amorphous InGaZnO4 cooled from the melt at 270 K/ps, O atom (bonded to 1 In and 2 Ga; 2.53 Å from the defect) at an O vacancy holding one H (charge +1; as H on metal; the missing O was bonded to 1 In, 1 Ga and 1 Zn; nearest metals Ga at 2.0 Å, In at 2.1 Å, Zn at 2.7 Å, In at 3.1 Å and Ga at 3.4 Å) by r2SCAN (remark: such values missed their lab check; a learned potential made the glass; the sign means little, as η is near 1) → ¹⁷O quadrupolar coupling constant C_Q 5.32 MHz, quadrupole asymmetry parameter η 0.97